Computed values

We ran r²SCAN on Ni2Pt3Ga3 (P63/mcm) and found that its Pt-site V_zz is 2.76 ×10²¹ V/m² and its η_Q(Pt) is 0.26.
We ran r2SCAN+U on the silver manganese gold chloride Ag₂MnAuCl₈ (P-1) and found that its Au-site V_zz is -6.20 ×10²¹ V/m², its η_Q(Au) is 0.56, its absolute value of eQV_zz/h at the gold nucleus is 81.9 MHz and its Au NQR frequency ν_NQR (highest line) is 43.1 MHz.
We ran r²SCAN on the lanthanum gold silicide LaAuSi (Immm) and found that its Au-site V_zz is 48.5 ×10²¹ V/m² and its η_Q(Au) is 0.06.
We ran r2SCAN+rVV10 on the potassium copper mercury bromide KCuHgBr₄ (P2₁/m) and found that its Hg-site V_zz is -32.1 ×10²¹ V/m², its η_Q(Hg) is 0.31, its absolute value of eQV_zz/h at the mercury nucleus is 300 MHz and its Hg NQR frequency ν_NQR (highest line) is 152 MHz.